CCSD(T)//ωB97X-D3(BJ) predicts that gaseous SeHF (name: fluorohydridoselenium) has an adiabatic electron affinity (AEA) of 1.04 eV.
PBE0-D3(BJ)//ωB97X-D3(BJ) gives gaseous Zn(NEt2)2 (name: bis(diethylamido)zinc) (remark: not checked against measurements; the ion is at best metastable) an adiabatic electron affinity (AEA) of -0.20 eV and a vertical electron detachment energy of the anion of 1.02 eV.
ωB97M-V//ωB97X-D3(BJ) predicts that gaseous C6H5Br (name: bromobenzene) (remark: not checked against measurements) has an adiabatic electron affinity (AEA) of 0.04 eV and a vertical electron detachment energy of the anion of 2.39 eV.
PBE0-D3(BJ)//ωB97X-D3(BJ) predicts that gaseous SiFBr3 (name: tribromofluorosilane) (remark: not checked against measurements) has an adiabatic electron affinity (AEA) of 1.18 eV and a vertical electron detachment energy of the anion of 2.91 eV.